Computed values

VZr2N3 (space group P-6m2, No. 187) | PET-MAD-S 1.6 (machine-learned potential) | lowest zone-centre optic mode frequency (negative when imaginary): 123.2 cm-1
HMnO2 (space group Pmn21, No. 31) | PBEsol (remark: not the ground state) | magnetization M: 0.99 μB/atom